Calculated properties

| crystal | symmetry | system | theory | remark | electron effective mass m* [m0] | experiment |
|---|---|---|---|---|---|---|
| NiCO3 | R-3c | +1% uniaxial strain along [1-100] | r²SCAN | not the ground state; doubtful | 2.98 | - |
| MgCdS2 | P3m1 | +2% biaxial strain in the (10-10) plane, other dimensions held | PBEsol+D3(BJ) | - | 0.18 | - |
| RbAlSe2O8 | #164 | 4 GPa | PBEsol | - | 0.49 | - |
| Ir2SbAsS2 | P21 | +6.75% shear strain between [100] and [010] | PBEsol | doubtful | 0.42 | - |
| Mg2HgC3N6 | #12 | - | r²SCAN | doubtful | 1.08 | - |
| AgMgPS2O2 | C2 | - | SG4 | - | 0.36 | - |
| BaTiO3 | Amm2 | - | r²SCAN | - | 0.79 | BaTiO3 (P4mm): electron mass 6.5 m_e |
| C13H10N4S5 | C2 | - | rVV10 | doubtful | 2.33 | - |
| Y3ScO6 | #148 | - | PBEsol | - | 0.55 | - |
| K2PdSe2 | Cmc21 | - | r²SCAN | - | 0.66 | - |
| Mg2CdZnTe4 | #8 | -1.5% [001] uniaxial strain, lateral dimensions fixed | HLE17 | - | 0.20 | - |
| InGaAlTe3 | #8 | (001) biaxial strain, ε = +0.8% | rev-vdW-DF2 | - | 0.22 | - |